formula; space group; system; functional; remark; result
TaLiO3; R3c, #161; structure type LiNbO3, shear plane (0001), shear direction [1-100], other σij = 0; DFT (r2SCAN); -; "length of the most stretched Ta–O bond at 0% shear strain 2.068 Å; length of the most stretched Ta–O bond at 1.4% shear strain 2.089 Å; length of the most stretched Ta–O bond at 3.5% shear strain 2.127 Å; length of the most stretched Ta–O bond at 7% shear strain 2.203 Å; length of the most stretched Ta–O bond at 10.5% shear strain 2.293 Å; length of the most stretched Ta–O bond at 12.2% shear strain 2.348 Å"
perovskite SrTiO3 with 1 Hf for Ti in 4 formula units; -; (001) film clamped to the lattice of SrVO3, space group P4; r²SCAN+rVV10; "not checked against measurements; for one orientation of the dopants"; largest oxygen shift from the ideal position 0.45 Å